When gaseous CrF2 (name: chromium difluoride) is calculated with binary-encounter-Bethe (BEB) theory on Hartree-Fock orbitals with an ωB97M-V threshold (remark: not checked against measurements; Hartree-Fock's electronic state may differ from DFT's), the maximum of the total ionization cross section σ_ion(E) for electron collisions is 5.16 Å² and the electron energy at the ionization cross section maximum is 119 eV.
We ran binary-encounter-Bethe (BEB) theory on Hartree-Fock orbitals with an ωB97M-V threshold on gaseous HfCl4(AsH3) (name: (arsine)tetrachlorohafnium) (remark: not checked against measurements; Hartree-Fock's electronic state may differ from DFT's) and found that its maximum of the total ionization cross section σ_ion(E) for electron collisions is 20.1 Å² and its electron energy at the ionization cross section maximum is 70 eV.
We ran binary-encounter-Bethe (BEB) theory on Hartree-Fock orbitals with an ωB97M-V threshold on gaseous MoCl2(NMe2) (name: dichloro(dimethylamido)molybdenum) (remark: not checked against measurements; Hartree-Fock's electronic state may differ from DFT's) and found that its maximum of the total ionization cross section σ_ion(E) for electron collisions is 17.9 Å² and its electron energy at the ionization cross section maximum is 74 eV.
When gaseous SbS (name: antimony monosulfide) is calculated with binary-encounter-Bethe (BEB) theory on Hartree-Fock orbitals with an ωB97M-V threshold (remark: not checked against measurements), the maximum of the total ionization cross section σ_ion(E) for electron collisions is 8.79 Å² and the electron energy at the ionization cross section maximum is 52 eV.
We ran binary-encounter-Bethe (BEB) theory on Hartree-Fock orbitals with an ωB97M-V threshold on gaseous Sc(MeCp) (name: (methylcyclopentadienyl)scandium) (remark: not checked against measurements; Hartree-Fock's electronic state may differ from DFT's) and found that its maximum of the total ionization cross section σ_ion(E) for electron collisions is 18.2 Å² and its electron energy at the ionization cross section maximum is 66 eV.
We ran binary-encounter-Bethe (BEB) theory on Hartree-Fock orbitals with an ωB97M-V threshold on gaseous 4-FC6H4NH2 (name: 4-fluoroaniline) and found that its maximum of the total ionization cross section σ_ion(E) for electron collisions is 15.0 Å².
We ran binary-encounter-Bethe (BEB) theory on Hartree-Fock orbitals with an ωB97M-V threshold on gaseous SnMe(NH2) (name: amido(methyl)tin) (remark: not checked against measurements) and found that its maximum of the total ionization cross section σ_ion(E) for electron collisions is 10.0 Å² and its electron energy at the ionization cross section maximum is 64 eV.
We ran binary-encounter-Bethe (BEB) theory on Hartree-Fock orbitals with an ωB97M-V threshold on gaseous Ni(NH2)2 (name: diamidonickel) (remark: not checked against measurements; its ionization threshold is unsure; Hartree-Fock's electronic state may differ from DFT's) and found that its maximum of the total ionization cross section σ_ion(E) for electron collisions is 8.19 Å² and its electron energy at the ionization cross section maximum is 84 eV.
We ran binary-encounter-Bethe (BEB) theory on Hartree-Fock orbitals with an ωB97M-V threshold on gaseous Rh(CNMe) (name: (methyl isocyanide)rhodium) (remark: not checked against measurements; Hartree-Fock's electronic state may differ from DFT's) and found that its maximum of the total ionization cross section σ_ion(E) for electron collisions is 11.8 Å² and its electron energy at the ionization cross section maximum is 75 eV.
We ran binary-encounter-Bethe (BEB) theory on Hartree-Fock orbitals with an ωB97M-V threshold on gaseous SeHMe (name: hydrido(methyl)selenium) (remark: not checked against measurements) and found that its maximum of the total ionization cross section σ_ion(E) for electron collisions is 7.75 Å² and its electron energy at the ionization cross section maximum is 62 eV.
When gaseous Te(OH)(OEt) (name: ethoxo(hydroxo)tellurium) is calculated with binary-encounter-Bethe (BEB) theory on Hartree-Fock orbitals with an ωB97M-V threshold (remark: not checked against measurements), the maximum of the total ionization cross section σ_ion(E) for electron collisions is 12.9 Å² and the electron energy at the ionization cross section maximum is 76 eV.
When gaseous LaCl3(NCMe) (name: (acetonitrile)trichlorolanthanum) is calculated with binary-encounter-Bethe (BEB) theory on Hartree-Fock orbitals with an ωB97M-V threshold (remark: not checked against measurements; Hartree-Fock's electronic state may differ from DFT's), the maximum of the total ionization cross section σ_ion(E) for electron collisions is 20.6 Å² and the electron energy at the ionization cross section maximum is 70 eV.
We ran binary-encounter-Bethe (BEB) theory on Hartree-Fock orbitals with an ωB97M-V threshold on gaseous Se(NH2)(NEtMe) (name: amido(ethylmethylamido)selenium) (remark: not checked against measurements) and found that its maximum of the total ionization cross section σ_ion(E) for electron collisions is 16.9 Å² and its electron energy at the ionization cross section maximum is 72 eV.
We ran binary-encounter-Bethe (BEB) theory on Hartree-Fock orbitals with an ωB97M-V threshold on gaseous MoCp (name: (cyclopentadienyl)molybdenum) (remark: not checked against measurements; Hartree-Fock's electronic state may differ from DFT's) and found that its maximum of the total ionization cross section σ_ion(E) for electron collisions is 16.5 Å² and its electron energy at the ionization cross section maximum is 68 eV.
We ran binary-encounter-Bethe (BEB) theory on Hartree-Fock orbitals with an ωB97M-V threshold on gaseous BH(NH2)2 (name: diaminoborane) (remark: not checked against measurements) and found that its maximum of the total ionization cross section σ_ion(E) for electron collisions is 7.26 Å² and its electron energy at the ionization cross section maximum is 78 eV.
When gaseous InMe2 (name: dimethylindium) is calculated with binary-encounter-Bethe (BEB) theory on Hartree-Fock orbitals with an ωB97M-V threshold (remark: not checked against measurements), the maximum of the total ionization cross section σ_ion(E) for electron collisions is 10.7 Å² and the electron energy at the ionization cross section maximum is 70 eV.
When gaseous AsO(OH)2 (name: dihydroxooxoarsenic) is calculated with binary-encounter-Bethe (BEB) theory on Hartree-Fock orbitals with an ωB97M-V threshold (remark: not checked against measurements; its ionization threshold is unsure), the maximum of the total ionization cross section σ_ion(E) for electron collisions is 7.41 Å² and the electron energy at the ionization cross section maximum is 92 eV.
When gaseous NbF2 (name: niobium difluoride) is calculated with binary-encounter-Bethe (BEB) theory on Hartree-Fock orbitals with an ωB97M-V threshold (remark: not checked against measurements; Hartree-Fock's electronic state may differ from DFT's), the maximum of the total ionization cross section σ_ion(E) for electron collisions is 6.33 Å² and the electron energy at the ionization cross section maximum is 94 eV.
We ran binary-encounter-Bethe (BEB) theory on Hartree-Fock orbitals with an ωB97M-V threshold on gaseous Cu(hfac)(vtms) (name: (hexafluoroacetylacetonato)(vinyltrimethylsilane)copper) (remark: not checked against measurements; its ionization threshold is unsure; Hartree-Fock's electronic state may differ from DFT's) and found that its maximum of the total ionization cross section σ_ion(E) for electron collisions is 32.1 Å² and its electron energy at the ionization cross section maximum is 100 eV.
We ran binary-encounter-Bethe (BEB) theory on Hartree-Fock orbitals with an ωB97M-V threshold on gaseous Si(NMe2)3(NEtMe) (name: tris(dimethylamino)(ethylmethylamino)silane) (remark: not checked against measurements) and found that its maximum of the total ionization cross section σ_ion(E) for electron collisions is 36.0 Å² and its electron energy at the ionization cross section maximum is 76 eV.
We ran binary-encounter-Bethe (BEB) theory on Hartree-Fock orbitals with an ωB97M-V threshold on gaseous Ge(vinyl)3 (name: trivinylgermanium) (remark: not checked against measurements) and found that its maximum of the total ionization cross section σ_ion(E) for electron collisions is 18.0 Å² and its electron energy at the ionization cross section maximum is 68 eV.
When gaseous AlCl2(NH2) (name: amidodichloroaluminium) is calculated with binary-encounter-Bethe (BEB) theory on Hartree-Fock orbitals with an ωB97M-V threshold (remark: not checked against measurements), the maximum of the total ionization cross section σ_ion(E) for electron collisions is 11.1 Å² and the electron energy at the ionization cross section maximum is 71 eV.
When gaseous TiF4(NHMe2) (name: (dimethylamine)tetrafluorotitanium) is calculated with binary-encounter-Bethe (BEB) theory on Hartree-Fock orbitals with an ωB97M-V threshold (remark: not checked against measurements; Hartree-Fock's electronic state may differ from DFT's), the maximum of the total ionization cross section σ_ion(E) for electron collisions is 13.4 Å² and the electron energy at the ionization cross section maximum is 104 eV.
We ran binary-encounter-Bethe (BEB) theory on Hartree-Fock orbitals with an ωB97M-V threshold on gaseous GaMe(OH) (name: hydroxo(methyl)gallium) (remark: not checked against measurements) and found that its maximum of the total ionization cross section σ_ion(E) for electron collisions is 7.83 Å² and its electron energy at the ionization cross section maximum is 79 eV.